Computed values

formula & system & functional & remark & optical permittivity along a & optical permittivity along b & optical permittivity along c \\
\hline
Zr-alloyed anatase TiO2 with 5 Zr on the Ti sublattice per 8 formula units & one SQS supercell relaxed to zero stress, P2 symmetry, parent anatase axes, a ≤ b & PBEsol on r²SCAN+rVV10 geometries & this method missed its lab check & 5.34 & 5.34 & 4.93 \\
superlattice of alternating (111) layers of rock-salt MgO and BeO & 4 and 2 cation planes in turn, stress-free, space group Cm, pseudocubic axes a ≤ b ≤ c & DFT-PBEsol & the same calculation in PBEsol on the r2SCAN+rVV10 structure missed its lab check; the rock-salt cell is partly reconstructed; functionals give different space groups & 3.19 & 3.19 & 3.19 \\
rutile TiO2 supercell of 16 formula units with 3 Ti replaced by Sc and another 1 Sc added interstitially & most stable ordering identified (P1), optimized at zero stress, undistorted rutile axes labeled so that a ≤ b & DFT-PBEsol & the same calculation in PBEsol on the r2SCAN+rVV10 structure missed its lab check; the rutile cell can't hold a distortion that may lower it & 5.85 & 5.74 & 6.89 \\
TiO2 in the rutile structure & film with 0% biaxial strain in the (111) plane, I212121 symmetry, ideal rutile frame with a ≤ b & DFT-PBEsol & the same calculation in PBEsol on the r2SCAN+rVV10 structure missed its lab check; its symmetry isn't settled & 7.29 & 7.29 & 8.80 \\